- Ru (space group R-3m), (11-20) surface, 6.7 Å film: r²SCAN+SOC (remark: doubtful: it includes the strain energy of another functional's geometry) γ<sub>surf</sub> 3.40 J m⁻²
- Al<sub>4</sub>NP<sub>3</sub>(11-20) surface (space group R3m, No. 160), film 3.7 angstroms in thickness: hybrid DFT (HSE06) theoretical E<sub>gap</sub> 3.07 eV
- MgCu<sub>2</sub>Zn<sub>4</sub> (space group R-3m, No. 166): DFT (r2SCAN) atomic volume 13.8 Å^3/atom
- ThSi2-type YSi<sub>2</sub> (space group I4<sub>1</sub>/amd, No. 141): HSEsol N(E) within ~0.4 eV of E<sub>F</sub> 0.330 states/eV per atom
- NiPdTl<sub>12</sub> (space group I4/mmm, No. 139): hybrid DFT (HSE06) formation enthalpy 0.02 eV atom⁻¹
- Y<sub>4</sub>PSe<sub>2</sub>S (space group P2/m, No. 10): v2-sregTM N(E) within ~0.4 eV of E<sub>F</sub> 0.377 states/eV per atom
- Sc4Cu3Ag3 (space group Amm2): SG4 atomic volume 17.2 Å^3/atom
- Ag<sub>2</sub>HgSiS<sub>3</sub>Te (space group Cm, No. 8): HSEsol theoretical direct band gap 1.290 eV
- PbCdSnTe<sub>3</sub>(100) surface (space group Imm2, No. 44), film 6.6 angstroms in thickness: DFT (PBEsol) theoretical E<sub>gap</sub> 0.00 eV
- YSc<sub>4</sub>Pd<sub>5</sub>(110) surface (space group P4/mmm, No. 123), film 7.0 angstroms in thickness: hybrid DFT (HSE06) work function φ 3.53 eV
- BaNi<sub>2</sub>Si(11-20) surface (space group R-3m, No. 166), film 12.0 angstroms in thickness: DFT (r2SCAN) ⟨d<sub>NN</sub>⟩ 2.511 angstrom, geometric slab thickness excluding atomic radii 11.37 angstrom, min. internuclear distance 2.284 angstrom
- InAl<sub>2</sub>B<sub>3</sub>N<sub>6</sub> (space group Cm, No. 8), neutral B self-interstitial, 36 atoms per supercell: DFT (r2SCAN) largest displacement of a host atom 1.148 angstrom